1. La2GaAl7 [P4mm]: r²SCAN E_f -0.4 eV per atom
2. Nb₆VCr [I4/mmm, tetragonal]: r²SCAN atomic volume 17 A^3/atom
3. Nb2O2(Se2O5)(SeO3)2 [Pc]: HSE06 calculated band gap E_g 3.7 eV
4. Sr2Pt3In4 [P-62m]: r²SCAN bulk modulus 79 GPa
5. C₂H₅FeN₂O₃S [C2/c, monoclinic]: HSE06 calculated minimum direct band gap 3.40 eV
6. K₃Gd(BO₃)₂ [Pnnm, orthorhombic]: r²SCAN hole effective mass along c 1.6 mₑ, hole effective mass along the b axis 1.8 mₑ, m_h* along a 11 mₑ
7. CoSbS2 [R-3m]: r²SCAN absorption cross section per unit volume of a small sphere in water from 400 to 700 nm 15 μm²/μm³, absorption cross section per unit volume of a small sphere in water from 700 to 1350 nm 5.9 μm²/μm³
8. MgPtZn₁₁ [C2/m, monoclinic]: r²SCAN V_zz(Mg) -0.40 ×10²¹ V/m², EFG asymmetry (Mg) 0.99, Mg NQCC (absolute value) 1.93 MHz, max. NQR freq. (Mg) 0.512 MHz